First-principles data

GdLuO3 (R-3) | HSE06 | calculated least direct gap 5.83 eV | calculated band gap with spin-orbit coupling 5.56 eV
orthorhombic SnSe (Pnma) | HSE06 | calculated least direct gap 1.04 eV | density 5.99 g/cm³ | energy above competing phases 7 meV/atom [expt.: smallest direct gap 1.3 eV, density 6.18 g/cm³ (orthorhombic distorted rock salt, 300 K)]
ZnPdO2 (P4_2/mmc) | HSE06 | calculated least direct gap 2.51 eV
SrO2 (I4/mmm) | PBE0 | calculated least direct gap 5.35 eV | calculated band gap with spin-orbit coupling 5.33 eV | density 4.75 g/cm³ | energy above competing phases 26 meV/atom [expt.: density 4.78 g/cm³]
GaAl4As5 (Cmc2_1) | HSE06 | calculated least direct gap 2.25 eV | calculated band gap with spin-orbit coupling 2.06 eV | density 3.99 g/cm³ | energy above competing phases 8 meV/atom
Al2TaO4N (Pnma) | HSE06 | calculated least direct gap 4.03 eV | calculated band gap with spin-orbit coupling 4.02 eV
LiTaCoIn (F-43m) | HSE06 | calculated least direct gap 1.85 eV
SiS2 (P4/nmm) | HSE06 | calculated least direct gap 4.17 eV
BeAl9BO16 (R3m) | HSE06 | calculated least direct gap 7.09 eV
RbCu2SiS2F3 (P-4) | HSE06 | calculated least direct gap 2.40 eV | calculated band gap with spin-orbit coupling 2.02 eV | density 2.67 g/cm³ | energy above competing phases 87 meV/atom
ZnInGaGeAs4 (Pc) | HSE06 | calculated least direct gap 0.88 eV | density 5.35 g/cm³ | energy above competing phases 15 meV/atom
CaMgS2 (R-3m) | r²SCAN | calculated least direct gap 4.20 eV
ScSiSe3 (R-3) | HSE06 | calculated least direct gap 2.15 eV
ZnGeSe3 (C2221) | HSE06 | calculated least direct gap 2.38 eV
Ba2ZrTeO6 (Fm-3m) | HSE06 | calculated least direct gap 3.13 eV | calculated band gap with spin-orbit coupling 2.87 eV
Tl2Ca2O5 (Cmcm) | HSE06 | calculated least direct gap 2.32 eV